{"formula": "In4GaP4As", "sg": "Imm2", "xc": "r²SCAN", "directional harmonic mean hole mass ⟨1/mh*⟩⁻¹ [mₑ]": 0.165}
{"formula": "ScCuTe2", "sg": "R3m", "xc": "r²SCAN", "remark": "doubtful: the gap is so narrow that the bands may be inverted", "directional harmonic mean hole mass ⟨1/mh*⟩⁻¹ [mₑ]": 0.257}
{"formula": "PbHgSeTe", "sg": "Cm", "xc": "HSE", "directional harmonic mean hole mass ⟨1/mh*⟩⁻¹ [mₑ]": 0.240}
{"formula": "Rb2AuH5", "sg": "I4mm", "xc": "PBEsol+SOC", "remark": "doubtful", "directional harmonic mean hole mass ⟨1/mh*⟩⁻¹ [mₑ]": 2.364}
{"formula": "Mg2SiGeSb4", "sg": "I-4", "xc": "r²SCAN+rVV10", "directional harmonic mean hole mass ⟨1/mh*⟩⁻¹ [mₑ]": 0.172, "alloy formation enthalpy from the I-42d parent compounds MgGeSb2 and MgSiSb2 [meV/atom]": -0.429}
{"formula": "Ge2BiGaTe5", "sg": "Cm", "xc": "vdW-DF2", "directional harmonic mean hole mass ⟨1/mh*⟩⁻¹ [mₑ]": 0.328}
{"formula": "Sr2MgS3", "sg": "P-3m1", "xc": "DFT-LDA", "directional harmonic mean hole mass ⟨1/mh*⟩⁻¹ [mₑ]": 0.468}
{"formula": "RbLiHgTe2", "sg": "Cmme", "xc": "GGA-PBEsol", "directional harmonic mean hole mass ⟨1/mh*⟩⁻¹ [mₑ]": 1.312, "Voigt–Reuss–Hill shear modulus [GPa]": 6.03, "isotropic Young's modulus in the Voigt–Reuss–Hill (VRH) scheme [GPa]": 16.07, "max. Γ phonon freq. (computed cell) [cm^-1]": 324.5, "ν_VRH": 0.332, "polycrystalline longitudinal sound velocity [km/s]": 2.095}
{"formula": "AlGaS5", "sg": "I-4", "xc": "TM", "remark": "doubtful", "directional harmonic mean hole mass ⟨1/mh*⟩⁻¹ [mₑ]": 0.764}
{"formula": "SrLaYF8", "sg": "C2", "xc": "GGA-PBEsol", "remark": "doubtful", "directional harmonic mean hole mass ⟨1/mh*⟩⁻¹ [mₑ]": 2.321}
{"formula": "Na3Li2I5", "sg": "Imm2", "xc": "r²SCAN", "remark": "doubtful", "directional harmonic mean hole mass ⟨1/mh*⟩⁻¹ [mₑ]": 1.029}
{"formula": "Ga2SSe2", "sg": "I41md", "xc": "r²SCAN", "directional harmonic mean hole mass ⟨1/mh*⟩⁻¹ [mₑ]": 0.450, "max. Γ phonon freq. (computed cell) [cm^-1]": 379.5}
{"formula": "Ca5S4Se", "sg": "I4/mmm", "xc": "GGA-PBEsol", "directional harmonic mean hole mass ⟨1/mh*⟩⁻¹ [mₑ]": 0.456}
{"formula": "CdGaSbSe", "sg": "R3m", "xc": "HLE17", "directional harmonic mean hole mass ⟨1/mh*⟩⁻¹ [mₑ]": 0.084}
{"formula": "BiSbSe2Te", "sg": "Cm", "xc": "HSE06+D3(BJ)", "directional harmonic mean hole mass ⟨1/mh*⟩⁻¹ [mₑ]": 0.197, "alloy formation enthalpy from the R3m parent compounds Sb2Se2Te and Bi2Se2Te [meV/atom]": 2.014}
{"formula": "CsRb4ICl4", "sg": "Imm2", "xc": "GGA-PBEsol", "remark": "doubtful", "directional harmonic mean hole mass ⟨1/mh*⟩⁻¹ [mₑ]": 1.851}
{"formula": "AlAsO4", "sg": "Fd-3m", "xc": "mBJ", "directional harmonic mean hole mass ⟨1/mh*⟩⁻¹ [mₑ]": 1.940}
{"formula": "RbKAgP", "sg": "P21/m", "xc": "r²SCAN", "remark": "doubtful: two programs disagree under PBEsol", "directional harmonic mean hole mass ⟨1/mh*⟩⁻¹ [mₑ]": 2.756}
{"formula": "FrAgCu2Te2", "sg": "C2/m", "xc": "TASK", "directional harmonic mean hole mass ⟨1/mh*⟩⁻¹ [mₑ]": 0.606}
{"formula": "Ge2P2Te5", "sg": "P-3m1", "xc": "r²SCAN", "remark": "doubtful: the gap is so narrow that the bands may be inverted", "directional harmonic mean hole mass ⟨1/mh*⟩⁻¹ [mₑ]": 0.177}
{"formula": "Cs2CrF5", "sg": "P4/mmm", "xc": "HISS", "directional harmonic mean hole mass ⟨1/mh*⟩⁻¹ [mₑ]": 4.655, "Voigt–Reuss–Hill shear modulus [GPa]": 14.67, "isotropic Young's modulus in the Voigt–Reuss–Hill (VRH) scheme [GPa]": 36.96, "max. Γ phonon freq. (computed cell) [cm^-1]": 581.2, "largest local spin magnetic moment μ_spin [μ_B]": 2.570, "ν_VRH": 0.260}
{"formula": "K3BrCl2F6", "sg": "C2/m", "xc": "DFT-LDA", "remark": "doubtful", "directional harmonic mean hole mass ⟨1/mh*⟩⁻¹ [mₑ]": 3.278}
{"formula": "Ga3Al3P4As2", "sg": "Pmm2", "xc": "r²SCAN", "directional harmonic mean hole mass ⟨1/mh*⟩⁻¹ [mₑ]": 0.327}
{"formula": "ScSb3Se2Te4", "sg": "Pm", "xc": "mTASK", "directional harmonic mean hole mass ⟨1/mh*⟩⁻¹ [mₑ]": 0.255}
{"formula": "Ca4PBiCl2", "sg": "P2/m", "xc": "WC", "directional harmonic mean hole mass ⟨1/mh*⟩⁻¹ [mₑ]": 0.375}
{"formula": "Gd3KNa2S6", "sg": "C2/m", "xc": "GGA-PBEsol", "directional harmonic mean hole mass ⟨1/mh*⟩⁻¹ [mₑ]": 0.489, "Voigt–Reuss–Hill shear modulus [GPa]": 28.37, "isotropic Young's modulus in the Voigt–Reuss–Hill (VRH) scheme [GPa]": 70.49, "largest local spin magnetic moment μ_spin [μ_B]": 6.922, "ν_VRH": 0.242, "polycrystalline longitudinal sound velocity [km/s]": 4.371}
{"formula": "NaLiTa2S4", "sg": "P-3m1", "xc": "TPSS", "directional harmonic mean hole mass ⟨1/mh*⟩⁻¹ [mₑ]": 0.622}
{"formula": "Li2TeI6", "sg": "P-31m", "xc": "rVV10", "directional harmonic mean hole mass ⟨1/mh*⟩⁻¹ [mₑ]": 0.974, "Voigt–Reuss–Hill shear modulus [GPa]": 8.01, "isotropic Young's modulus in the Voigt–Reuss–Hill (VRH) scheme [GPa]": 20.65, "elastic stiffness coefficient c11 [GPa]": 35.60, "elastic stiffness coefficient c12 [GPa]": 10.80}
{"formula": "Al2SnSe", "sg": "I-42d", "xc": "DFT-LDA", "remark": "doubtful", "directional harmonic mean hole mass ⟨1/mh*⟩⁻¹ [mₑ]": 0.473}
{"formula": "BaY2O4", "sg": "Fd-3m", "xc": "r²SCAN+D3(BJ)-ATM", "directional harmonic mean hole mass ⟨1/mh*⟩⁻¹ [mₑ]": 1.424}
{"formula": "CaZnMo2O8", "sg": "I-4", "xc": "GGA-PBEsol", "remark": "doubtful", "directional harmonic mean hole mass ⟨1/mh*⟩⁻¹ [mₑ]": 1.996}
{"formula": "CaGaInS4", "sg": "P4/nbm", "xc": "r²SCAN", "directional harmonic mean hole mass ⟨1/mh*⟩⁻¹ [mₑ]": 0.830}